Relaxed structures from a DFT study of Li in place of Al at the 180° domain wall on (10-10) in wurtzite AlN

They can include metastable forms and reference structures, such as a clean host or a free molecule. Learned potentials proposed many of the starting structures, and made any amorphous part.

The defect with the wall at one place (Al215LiN216, charge -2), relaxed in r2SCAN+rVV10:
432
Lattice="14.9181 0 0 0 12.4148 0 -0.0006 1.5534 24.2525" pbc="T T T"
N 2.711 2.242 0.938
Al 4.631 2.243 0.947
N 7.685 2.243 0.937
Al 9.605 2.242 0.946
N 12.655 2.242 0.938
Al 14.576 2.242 0.947
N 2.712 5.347 0.937
Al 4.631 5.346 0.945
N 7.685 5.346 0.937
Al 9.605 5.347 0.945
N 12.655 5.346 0.937
Al 14.576 5.347 0.945
N 2.711 8.45 0.938
Al 4.631 8.45 0.946
N 7.685 8.45 0.937
Al 9.605 8.451 0.946
N 12.656 8.451 0.938
Al 14.576 8.451 0.947
N 2.711 11.554 0.938
Al 4.631 11.554 0.947
N 7.685 11.554 0.938
Al 9.605 11.554 0.946
N 12.656 11.554 0.938
Al 14.576 11.554 0.948
N 0.24 0.691 1.813
Al 2.128 0.691 1.804
N 5.215 0.691 1.811
Al 7.103 0.691 1.803
N 10.187 0.691 1.812
Al 12.075 0.691 1.806
N 0.241 3.796 1.809
Al 2.129 3.795 1.802
N 5.215 3.795 1.81
Al 7.103 3.795 1.802
N 10.187 3.795 1.811
Al 12.075 3.795 1.804
N 0.241 6.897 1.809
Al 2.129 6.898 1.802
N 5.215 6.898 1.81
Al 7.103 6.898 1.802
N 10.187 6.898 1.811
Al 12.075 6.899 1.804
N 0.24 10.002 1.812
Al 2.128 10.002 1.804
N 5.215 10.002 1.811
Al 7.103 10.002 1.803
N 10.187 10.002 1.812
Al 12.075 10.002 1.806
N 2.72 0.691 3.598
Al 4.616 0.691 3.611
N 7.695 0.691 3.598
Al 9.592 0.69 3.613
N 12.665 0.691 3.601
Al 14.563 0.69 3.616
N 2.721 3.796 3.595
Al 4.617 3.795 3.61
N 7.695 3.795 3.598
Al 9.591 3.795 3.612
N 12.664 3.795 3.599
Al 14.561 3.796 3.609
N 2.721 6.897 3.595
Al 4.617 6.898 3.61
N 7.695 6.898 3.598
Al 9.591 6.899 3.612
N 12.664 6.898 3.599
Al 14.561 6.898 3.609
N 2.72 10.002 3.598
Al 4.616 10.003 3.611
N 7.695 10.002 3.598
Al 9.592 10.003 3.613
N 12.665 10.002 3.601
Al 14.563 10.003 3.616
N 0.233 2.248 4.487
Al 2.129 2.244 4.492
N 5.21 2.244 4.49
Al 7.105 2.243 4.492
N 10.18 2.244 4.495
Al 12.078 2.242 4.498
N 0.233 5.347 4.491
Al 2.13 5.347 4.492
N 5.209 5.347 4.492
Al 7.105 5.347 4.493
N 10.18 5.347 4.496
Al 12.077 5.347 4.495
N 0.233 8.446 4.487
Al 2.129 8.449 4.492
N 5.21 8.449 4.49
N 10.18 8.45 4.495
Al 7.105 8.45 4.492
Al 12.078 8.451 4.498
N 0.231 11.554 4.497
Al 2.127 11.554 4.497
N 5.209 11.554 4.491
Al 7.104 11.554 4.493
N 10.182 11.554 4.496
Al 12.081 11.554 4.504
N 2.734 2.248 6.275
Al 4.617 2.244 6.297
N 7.702 2.246 6.281
Al 9.59 2.242 6.303
N 12.673 2.243 6.285
Al 14.565 2.244 6.298
N 2.73 5.347 6.279
Al 4.615 5.347 6.298
N 7.703 5.347 6.282
Al 9.591 5.347 6.304
N 12.673 5.347 6.284
Al 14.563 5.347 6.301
N 2.734 8.445 6.275
Al 4.617 8.449 6.296
N 7.702 8.448 6.281
Al 14.565 8.45 6.298
Al 9.59 8.451 6.303
N 12.672 8.451 6.285
N 2.733 11.554 6.278
Al 4.616 11.554 6.3
N 7.701 11.554 6.281
Al 9.589 11.554 6.303
N 12.674 11.554 6.292
Al 14.568 11.554 6.323
N 0.242 0.707 7.134
N 5.204 0.695 7.146
N 0.242 9.986 7.135
N 5.204 9.999 7.146
Al 2.146 0.695 7.156
Al 7.12 0.692 7.157
N 10.164 0.691 7.157
Al 12.091 0.691 7.174
N 0.228 3.798 7.152
Al 2.146 3.794 7.155
N 5.201 3.796 7.154
Al 7.119 3.796 7.157
N 10.171 3.795 7.159
Al 12.094 3.794 7.163
N 0.228 6.896 7.152
Al 2.146 6.9 7.155
N 5.201 6.897 7.154
Al 7.119 6.898 7.157
N 10.171 6.899 7.159
Al 12.094 6.9 7.163
Al 2.146 9.999 7.156
Al 7.12 10.002 7.157
N 10.164 10.002 7.157
Al 12.091 10.003 7.174
Al 0.326 0.669 9.048
N 2.26 0.698 9.015
Al 5.288 0.691 9.034
N 7.213 0.697 9.026
Al 10.259 0.688 9.049
N 12.158 0.698 9.04
Al 0.326 3.788 9.042
N 2.25 3.797 9.024
Al 5.292 3.794 9.04
N 7.213 3.798 9.029
Al 10.272 3.792 9.047
N 12.187 3.796 9.033
Al 0.326 6.905 9.042
N 2.25 6.897 9.024
Al 5.292 6.9 9.04
N 7.213 6.895 9.029
Al 10.272 6.902 9.047
N 12.187 6.898 9.033
Al 0.326 10.024 9.048
N 2.26 9.996 9.015
Al 5.288 10.003 9.034
N 7.213 9.997 9.026
Al 10.259 10.006 9.049
N 12.158 9.996 9.04
N 14.621 11.554 9.759
Al 2.819 2.236 9.901
N 4.715 2.246 9.903
Al 7.789 2.244 9.899
N 9.671 2.247 9.906
Al 12.774 2.234 9.904
N 14.659 2.248 9.896
Al 2.823 5.347 9.896
N 4.713 5.347 9.903
Al 7.796 5.347 9.899
N 9.682 5.347 9.906
Al 12.775 5.347 9.901
N 14.662 5.347 9.896
N 4.715 8.447 9.903
Al 7.789 8.45 9.899
N 9.671 8.447 9.906
N 14.659 8.446 9.896
Al 2.819 8.458 9.901
Al 12.774 8.46 9.904
Al 2.809 11.554 9.918
N 4.726 11.554 9.874
Al 7.771 11.554 9.907
N 9.659 11.554 9.91
Al 12.81 11.554 9.901
Al 0.331 2.217 11.713
Al 5.301 2.244 11.705
N 7.199 2.249 11.694
Al 10.279 2.237 11.703
N 12.159 2.247 11.691
N 2.239 2.253 11.691
Al 0.341 5.347 11.697
N 2.24 5.347 11.691
Al 5.304 5.347 11.702
N 7.202 5.347 11.695
Al 10.287 5.347 11.704
N 12.176 5.347 11.696
N 2.239 8.441 11.691
Al 5.301 8.45 11.705
N 7.199 8.445 11.694
N 12.16 8.447 11.691
Al 0.331 8.477 11.713
Al 10.279 8.457 11.703
Li 0.341 11.554 11.694
N 2.396 11.554 11.691
Al 5.229 11.554 11.702
N 7.163 11.554 11.696
Al 10.289 11.554 11.702
N 12.167 11.555 11.695
Al 2.813 3.791 12.585
N 4.717 3.801 12.595
Al 7.789 3.794 12.588
N 9.685 3.797 12.594
Al 12.777 3.786 12.581
N 14.669 3.814 12.584
Al 2.813 6.904 12.585
N 4.718 6.893 12.595
Al 7.789 6.9 12.588
N 9.685 6.898 12.594
Al 12.777 6.908 12.581
N 14.669 6.88 12.584
Al 2.795 10.023 12.577
N 4.727 9.977 12.608
Al 7.768 10.009 12.585
N 9.667 10.004 12.591
Al 12.811 10.009 12.584
Al 2.795 13.086 12.577
N 4.727 13.132 12.608
Al 7.767 13.099 12.585
N 9.667 13.105 12.591
Al 12.811 13.099 12.584
N 14.632 9.896 12.654
N 14.632 13.213 12.654
Al 0.329 3.787 14.374
N 2.232 3.796 14.386
Al 5.3 3.795 14.383
N 7.2 3.797 14.386
Al 10.285 3.793 14.379
N 12.18 3.794 14.383
Al 0.329 6.908 14.374
N 2.232 6.898 14.386
Al 5.3 6.899 14.383
N 7.201 6.898 14.386
Al 10.285 6.902 14.379
N 12.18 6.901 14.383
Al 0.327 10.004 14.355
N 2.237 9.999 14.397
Al 5.297 9.999 14.383
N 7.199 10.001 14.392
Al 10.276 10.006 14.376
N 12.159 10.005 14.391
Al 0.327 13.105 14.355
N 2.237 13.11 14.397
Al 5.298 13.11 14.383
N 7.199 13.108 14.392
Al 10.276 13.104 14.376
N 12.158 13.104 14.391
Al 2.813 2.24 15.275
N 4.717 2.249 15.291
Al 7.79 2.243 15.275
N 9.685 2.246 15.281
Al 12.777 2.233 15.267
N 14.669 2.252 15.308
Al 2.814 5.347 15.274
N 4.716 5.347 15.286
Al 7.794 5.347 15.274
N 9.692 5.347 15.28
Al 12.773 5.347 15.269
N 14.668 5.347 15.282
N 4.717 8.445 15.291
N 9.685 8.449 15.281
N 14.669 8.442 15.308
Al 2.813 8.455 15.275
Al 7.79 8.452 15.275
Al 12.777 8.461 15.267
Al 2.812 11.555 15.268
N 4.718 11.555 15.286
Al 7.786 11.555 15.276
N 9.678 11.555 15.284
Al 12.769 11.555 15.265
N 14.662 11.555 15.293
Al 0.337 2.245 17.073
N 2.237 2.246 17.083
Al 5.305 2.245 17.071
N 7.204 2.245 17.076
Al 10.283 2.243 17.064
N 12.178 2.244 17.074
Al 0.334 5.347 17.066
N 2.234 5.348 17.077
Al 5.306 5.348 17.069
N 7.206 5.348 17.074
Al 10.284 5.347 17.065
N 12.18 5.347 17.072
Al 0.337 8.45 17.074
N 2.237 8.449 17.083
Al 5.305 8.45 17.071
N 7.204 8.45 17.076
Al 10.283 8.452 17.064
N 12.178 8.451 17.074
Al 0.334 11.555 17.062
N 2.235 11.555 17.08
Al 5.303 11.555 17.068
N 7.202 11.555 17.078
Al 10.282 11.555 17.063
N 12.176 11.555 17.076
Al 2.822 3.796 17.965
N 4.721 3.798 17.975
Al 7.796 3.796 17.962
N 9.693 3.796 17.969
Al 12.771 3.794 17.959
N 14.667 3.799 17.979
Al 2.822 6.899 17.965
N 4.721 6.897 17.975
Al 7.796 6.899 17.962
N 9.693 6.899 17.969
Al 12.771 6.901 17.959
N 14.667 6.896 17.979
Al 2.821 10.004 17.963
N 4.72 10.002 17.974
Al 7.794 10.003 17.962
N 9.691 10.003 17.969
Al 12.77 10.004 17.959
N 14.667 10.003 17.978
Al 2.821 13.106 17.963
N 4.72 13.107 17.974
Al 7.794 13.107 17.962
N 9.691 13.107 17.969
Al 12.77 13.106 17.959
N 14.667 13.106 17.978
Al 0.336 3.797 19.762
N 2.236 3.797 19.766
Al 5.309 3.796 19.761
N 7.208 3.796 19.762
Al 10.282 3.796 19.756
N 12.18 3.796 19.761
Al 0.336 6.898 19.762
N 2.236 6.898 19.766
Al 5.309 6.899 19.761
N 7.208 6.899 19.762
Al 10.282 6.9 19.756
N 12.18 6.899 19.761
Al 0.336 10.004 19.76
N 2.236 10.003 19.765
Al 5.308 10.003 19.759
N 7.207 10.003 19.763
Al 10.282 10.003 19.755
N 12.18 10.003 19.761
Al 0.336 13.106 19.76
N 2.236 13.107 19.765
Al 5.308 13.107 19.759
N 7.207 13.107 19.763
Al 10.282 13.107 19.756
N 12.18 13.107 19.762
Al 2.826 2.244 20.649
Al 7.8 2.244 20.648
Al 12.773 2.244 20.646
Al 7.8 5.348 20.648
Al 12.772 5.348 20.647
Al 2.826 8.452 20.649
Al 7.8 8.451 20.647
Al 12.772 8.452 20.646
Al 2.826 11.555 20.649
Al 7.799 11.555 20.647
Al 12.772 11.555 20.646
N 4.723 2.244 20.66
N 9.695 2.244 20.657
N 14.668 2.244 20.661
Al 2.827 5.348 20.651
N 4.723 5.348 20.661
N 9.695 5.348 20.657
N 14.667 5.348 20.663
N 4.723 8.451 20.659
N 9.695 8.451 20.657
N 14.668 8.451 20.661
N 4.722 11.555 20.66
N 9.694 11.555 20.657
N 14.667 11.555 20.662
N 2.228 2.244 22.447
N 7.201 2.244 22.445
N 12.174 2.244 22.445
N 2.228 5.348 22.448
N 7.202 5.348 22.445
N 12.173 5.348 22.445
N 2.228 8.452 22.447
N 7.201 8.452 22.445
N 12.173 8.452 22.445
N 2.228 11.555 22.447
N 7.201 11.555 22.445
N 12.173 11.556 22.445
Al 0.34 2.244 22.456
Al 5.313 2.244 22.455
Al 10.286 2.244 22.453
Al 0.34 5.347 22.456
Al 5.313 5.348 22.455
Al 10.286 5.348 22.453
Al 0.339 8.452 22.455
Al 5.313 8.452 22.454
Al 10.286 8.452 22.453
Al 0.339 11.555 22.456
Al 5.313 11.555 22.455
Al 10.286 11.555 22.453
Al 2.811 3.796 23.313
N 4.732 3.796 23.32
Al 7.785 3.796 23.312
N 9.704 3.796 23.319
Al 12.757 3.796 23.312
N 14.676 3.796 23.321
Al 2.811 6.9 23.312
N 4.732 6.9 23.319
Al 7.785 6.9 23.312
N 9.704 6.9 23.318
Al 12.756 6.9 23.311
N 14.676 6.9 23.32
Al 2.811 10.004 23.313
N 4.731 10.003 23.32
Al 7.785 10.004 23.312
N 9.704 10.004 23.319
Al 12.757 10.004 23.312
N 14.676 10.003 23.321
Al 2.811 13.107 23.313
N 4.731 13.107 23.32
Al 7.785 13.107 23.312
N 9.704 13.107 23.319
Al 12.757 13.107 23.313
N 14.676 13.107 23.321

The defect with the wall at one place (Al215LiN216, charge -2), relaxed in r2SCAN+rVV10:
432
Lattice="14.9181 0 0 0 12.4148 0 -0.0006 1.5534 24.2525" pbc="T T T"
N 2.709 2.243 0.938
Al 4.629 2.242 0.948
N 7.682 2.242 0.938
Al 9.602 2.242 0.946
N 12.653 2.243 0.936
Al 14.574 2.242 0.945
N 2.71 5.346 0.937
Al 4.629 5.346 0.947
N 7.682 5.346 0.938
Al 9.602 5.346 0.945
N 12.652 5.346 0.935
Al 14.573 5.346 0.943
N 2.709 8.45 0.937
Al 4.629 8.45 0.947
N 7.682 8.45 0.938
Al 9.602 8.45 0.946
N 12.653 8.45 0.936
Al 14.574 8.45 0.945
N 2.709 11.554 0.938
Al 4.629 11.554 0.948
N 7.682 11.554 0.938
Al 9.602 11.554 0.946
N 12.653 11.554 0.936
Al 14.574 11.554 0.946
N 0.238 0.691 1.81
Al 2.126 0.691 1.805
N 5.212 0.691 1.813
Al 7.1 0.691 1.806
N 10.184 0.691 1.812
Al 12.072 0.691 1.804
N 0.238 3.796 1.807
Al 2.127 3.795 1.803
N 5.212 3.795 1.812
Al 7.1 3.794 1.805
N 10.183 3.795 1.812
Al 12.071 3.795 1.802
N 0.238 6.897 1.807
Al 2.127 6.898 1.803
N 5.212 6.898 1.812
Al 7.1 6.899 1.805
N 10.183 6.898 1.812
Al 12.071 6.898 1.802
N 0.238 10.002 1.81
Al 2.126 10.002 1.804
N 5.212 10.002 1.813
Al 7.1 10.002 1.806
N 10.184 10.002 1.812
Al 12.072 10.002 1.804
N 2.716 0.691 3.598
Al 4.611 0.691 3.613
N 7.69 0.691 3.6
Al 9.586 0.69 3.612
N 12.661 0.692 3.598
Al 14.558 0.691 3.611
N 2.717 3.795 3.596
Al 4.612 3.794 3.611
N 7.69 3.794 3.6
Al 9.585 3.794 3.611
N 12.66 3.796 3.596
Al 14.556 3.796 3.605
N 2.717 6.898 3.596
Al 4.612 6.899 3.611
N 7.69 6.899 3.6
Al 9.585 6.899 3.611
N 12.66 6.897 3.596
Al 14.556 6.897 3.605
N 2.716 10.002 3.598
Al 4.611 10.003 3.613
N 7.69 10.003 3.6
Al 9.586 10.003 3.611
N 12.661 10.002 3.598
Al 14.558 10.002 3.61
N 0.229 2.248 4.484
Al 2.127 2.243 4.498
N 5.205 2.243 4.495
Al 7.103 2.242 4.501
N 10.175 2.243 4.495
Al 12.074 2.243 4.498
N 0.229 5.347 4.49
Al 2.129 5.347 4.497
N 5.204 5.347 4.495
Al 7.102 5.347 4.499
N 10.175 5.347 4.495
Al 12.074 5.347 4.497
N 0.229 8.445 4.484
N 5.205 8.45 4.495
N 10.175 8.45 4.495
Al 12.074 8.45 4.498
Al 2.127 8.45 4.498
Al 7.103 8.451 4.501
N 0.228 11.554 4.49
Al 2.126 11.554 4.501
N 5.204 11.554 4.496
Al 7.102 11.554 4.503
N 10.177 11.554 4.495
Al 12.078 11.554 4.502
N 2.718 2.245 6.281
Al 4.613 2.241 6.297
N 7.692 2.242 6.289
Al 9.591 2.241 6.299
N 12.658 2.247 6.282
Al 14.559 2.248 6.287
N 2.717 5.347 6.283
Al 4.614 5.347 6.297
N 7.691 5.347 6.287
Al 9.589 5.347 6.297
N 12.66 5.347 6.284
Al 14.561 5.347 6.293
N 2.718 8.449 6.281
N 12.658 8.446 6.282
Al 14.559 8.445 6.287
Al 4.613 8.453 6.297
N 7.692 8.451 6.289
Al 9.591 8.453 6.299
N 2.715 11.554 6.284
Al 4.611 11.554 6.3
N 7.694 11.554 6.288
Al 9.593 11.554 6.299
N 12.662 11.554 6.286
Al 14.565 11.554 6.303
N 0.224 0.709 7.153
Al 2.115 0.69 7.189
N 5.207 0.693 7.179
Al 7.1 0.689 7.191
N 10.179 0.691 7.183
Al 12.079 0.691 7.19
N 0.229 3.799 7.176
Al 2.125 3.793 7.182
N 5.206 3.795 7.181
Al 7.1 3.794 7.184
N 10.176 3.796 7.183
Al 12.073 3.795 7.185
N 0.229 6.895 7.176
Al 2.125 6.901 7.182
N 5.206 6.898 7.181
Al 7.1 6.9 7.184
N 10.176 6.898 7.183
Al 12.073 6.899 7.185
N 0.224 9.984 7.153
Al 2.115 10.003 7.189
N 5.207 10.001 7.179
Al 7.1 10.005 7.191
N 10.179 10.002 7.183
Al 12.079 10.002 7.19
N 2.724 0.699 8.959
Al 4.595 0.688 8.986
N 7.705 0.687 8.977
Al 9.595 0.684 8.994
N 12.67 0.699 8.97
Al 14.576 0.674 8.991
N 2.728 3.797 8.966
Al 4.611 3.791 8.988
N 7.699 3.795 8.971
Al 9.588 3.793 8.99
N 12.668 3.797 8.971
Al 14.561 3.791 8.987
N 2.728 6.897 8.966
Al 4.612 6.902 8.988
N 7.699 6.898 8.971
Al 9.588 6.901 8.99
N 12.668 6.896 8.971
Al 14.561 6.903 8.987
N 2.724 9.995 8.959
Al 4.595 10.006 8.986
N 7.705 10.007 8.977
Al 9.595 10.009 8.994
N 12.67 9.995 8.97
Al 14.576 10.019 8.991
N 0.245 11.554 9.733
Al 2.135 2.236 9.841
N 5.201 2.242 9.844
Al 7.117 2.239 9.845
N 10.165 2.244 9.846
N 0.223 2.252 9.839
N 0.226 5.347 9.837
Al 2.143 5.347 9.838
N 5.199 5.347 9.844
Al 7.117 5.347 9.844
N 10.167 5.347 9.848
Al 12.09 5.347 9.848
N 0.223 8.442 9.839
N 10.165 8.45 9.846
Al 2.135 8.458 9.841
N 5.201 8.451 9.844
Al 7.117 8.455 9.845
N 5.203 11.554 9.818
N 10.185 11.554 9.849
Al 12.093 2.24 9.851
Al 12.093 8.454 9.851
Al 2.085 11.554 9.878
Al 7.096 11.554 9.863
Al 12.132 11.554 9.867
Al 0.324 2.221 11.736
Al 5.293 2.247 11.729
N 7.216 2.25 11.719
Al 10.265 2.235 11.73
N 12.17 2.244 11.723
N 2.255 2.255 11.71
Al 0.33 5.347 11.721
N 2.253 5.347 11.712
Al 5.294 5.347 11.726
N 7.216 5.347 11.72
Al 10.272 5.347 11.731
N 12.185 5.347 11.723
N 2.255 8.439 11.71
Al 5.293 8.447 11.729
N 7.216 8.445 11.719
Al 0.324 8.473 11.736
Al 10.265 8.459 11.73
N 12.17 8.451 11.723
Li 0.291 11.555 11.733
N 2.52 11.555 11.653
Al 5.145 11.554 11.707
N 7.157 11.555 11.73
Al 10.279 11.555 11.733
N 12.176 11.555 11.739
Al 2.823 3.792 12.577
N 4.716 3.803 12.598
Al 7.797 3.794 12.583
N 9.682 3.796 12.597
Al 12.783 3.786 12.577
N 14.665 3.813 12.586
Al 2.823 6.902 12.577
N 4.716 6.891 12.598
Al 7.797 6.9 12.583
N 9.682 6.898 12.597
Al 12.783 6.908 12.577
N 14.665 6.882 12.586
Al 2.813 10.013 12.565
N 4.727 9.966 12.619
Al 7.767 10.015 12.579
N 9.66 10.006 12.595
Al 12.826 10.008 12.582
Al 2.813 13.096 12.565
N 4.726 13.143 12.619
Al 7.767 13.094 12.579
N 9.66 13.103 12.595
Al 12.826 13.102 12.582
N 14.643 9.902 12.656
N 14.643 13.207 12.657
Al 0.335 3.787 14.378
N 2.237 3.796 14.383
Al 5.307 3.795 14.388
N 7.205 3.797 14.387
Al 10.291 3.793 14.385
N 12.184 3.794 14.384
Al 0.335 6.908 14.378
N 2.237 6.899 14.383
Al 5.307 6.9 14.388
N 7.205 6.898 14.387
Al 10.291 6.902 14.385
N 12.184 6.901 14.384
Al 0.336 10.005 14.359
N 2.243 10.002 14.389
Al 5.308 9.999 14.389
N 7.205 10.001 14.395
Al 10.282 10.006 14.38
N 12.164 10.004 14.391
Al 0.336 13.105 14.359
N 2.243 13.108 14.389
Al 5.308 13.111 14.389
N 7.205 13.109 14.395
Al 10.282 13.104 14.38
N 12.164 13.105 14.391
Al 2.818 2.239 15.27
N 4.721 2.25 15.292
Al 7.793 2.243 15.274
N 9.69 2.246 15.281
Al 12.78 2.234 15.267
N 14.673 2.252 15.307
Al 2.817 5.347 15.271
N 4.72 5.347 15.286
Al 7.796 5.347 15.273
N 9.695 5.347 15.28
Al 12.776 5.347 15.268
N 14.672 5.347 15.281
N 4.721 8.445 15.292
N 9.69 8.449 15.282
N 14.673 8.443 15.307
Al 2.818 8.456 15.27
Al 7.793 8.452 15.274
Al 12.78 8.461 15.267
Al 2.818 11.555 15.265
N 4.723 11.555 15.287
Al 7.789 11.555 15.276
N 9.684 11.555 15.284
Al 12.772 11.555 15.265
N 14.667 11.555 15.293
Al 0.34 2.245 17.073
N 2.24 2.245 17.08
Al 5.308 2.245 17.072
N 7.207 2.245 17.077
Al 10.286 2.243 17.065
N 12.181 2.244 17.074
Al 0.338 5.347 17.066
N 2.237 5.348 17.076
Al 5.309 5.347 17.07
N 7.208 5.348 17.074
Al 10.287 5.347 17.066
N 12.183 5.347 17.072
N 2.24 8.45 17.08
Al 5.308 8.45 17.072
N 7.207 8.45 17.077
Al 0.34 8.45 17.073
Al 10.286 8.452 17.065
N 12.181 8.451 17.074
Al 0.338 11.555 17.062
N 2.239 11.555 17.077
Al 5.307 11.555 17.069
N 7.206 11.555 17.079
Al 10.285 11.555 17.064
N 12.18 11.555 17.076
Al 2.825 3.796 17.963
N 4.723 3.798 17.975
Al 7.798 3.796 17.963
N 9.695 3.796 17.969
Al 12.773 3.794 17.959
N 14.67 3.799 17.978
Al 2.825 6.899 17.963
N 4.723 6.897 17.975
Al 7.798 6.899 17.963
N 9.695 6.899 17.969
Al 12.773 6.901 17.959
N 14.67 6.896 17.978
Al 2.824 10.004 17.962
N 4.723 10.002 17.974
Al 7.797 10.003 17.962
N 9.694 10.003 17.969
Al 12.773 10.004 17.959
N 14.67 10.003 17.977
Al 2.824 13.106 17.962
N 4.723 13.107 17.974
Al 7.797 13.107 17.962
N 9.694 13.107 17.969
Al 12.773 13.106 17.959
N 14.67 13.106 17.977
Al 0.338 3.797 19.761
N 2.237 3.797 19.765
Al 5.31 3.796 19.761
N 7.209 3.796 19.763
Al 10.283 3.796 19.756
N 12.182 3.796 19.761
Al 0.338 6.898 19.761
N 2.237 6.899 19.765
Al 5.31 6.899 19.761
N 7.209 6.899 19.763
Al 10.283 6.9 19.756
N 12.182 6.899 19.761
Al 0.337 10.004 19.759
N 2.237 10.003 19.764
Al 5.309 10.003 19.76
N 7.209 10.003 19.763
Al 10.283 10.003 19.756
N 12.181 10.003 19.761
Al 0.337 13.106 19.76
N 2.237 13.107 19.764
Al 5.309 13.107 19.76
N 7.209 13.107 19.763
Al 10.283 13.107 19.756
N 12.181 13.107 19.761
Al 2.827 2.244 20.648
Al 7.8 2.244 20.648
Al 12.773 2.244 20.646
Al 2.828 5.348 20.65
Al 7.8 5.348 20.648
Al 12.773 5.348 20.646
Al 2.827 8.451 20.648
Al 7.8 8.451 20.648
Al 12.773 8.452 20.645
Al 2.827 11.555 20.648
Al 7.8 11.555 20.648
Al 12.773 11.555 20.646
N 4.723 2.244 20.66
N 9.695 2.244 20.657
N 14.669 2.244 20.66
N 4.723 5.348 20.661
N 9.695 5.348 20.657
N 14.668 5.348 20.662
N 4.723 8.451 20.66
N 9.695 8.451 20.657
N 14.668 8.451 20.66
N 4.723 11.555 20.66
N 9.695 11.555 20.657
N 14.668 11.555 20.661
N 2.228 2.244 22.446
N 7.201 2.244 22.445
N 12.173 2.244 22.444
N 2.228 5.348 22.447
N 7.201 5.348 22.445
N 12.172 5.347 22.444
N 2.228 8.451 22.446
N 7.201 8.451 22.445
N 12.172 8.452 22.443
N 2.228 11.555 22.446
N 7.2 11.555 22.445
N 12.172 11.555 22.444
Al 0.339 2.244 22.455
Al 5.312 2.244 22.456
Al 10.285 2.244 22.453
Al 0.34 5.348 22.455
Al 5.312 5.348 22.456
Al 10.284 5.348 22.453
Al 0.339 8.452 22.454
Al 5.312 8.452 22.455
Al 10.284 8.452 22.453
Al 0.339 11.555 22.455
Al 5.312 11.555 22.455
Al 10.285 11.555 22.453
Al 2.81 3.796 23.313
N 4.731 3.796 23.321
Al 7.783 3.796 23.313
N 9.702 3.796 23.319
Al 12.755 3.796 23.311
N 14.675 3.796 23.32
Al 2.811 6.9 23.313
N 4.731 6.9 23.321
Al 7.783 6.9 23.313
N 9.702 6.9 23.319
Al 12.755 6.9 23.31
N 14.675 6.9 23.318
Al 2.81 10.004 23.313
N 4.731 10.003 23.321
Al 7.783 10.004 23.313
N 9.702 10.003 23.319
Al 12.755 10.004 23.311
N 14.675 10.003 23.319
Al 2.81 13.107 23.313
N 4.731 13.107 23.321
Al 7.783 13.107 23.313
N 9.702 13.107 23.319
Al 12.755 13.107 23.311
N 14.675 13.107 23.32
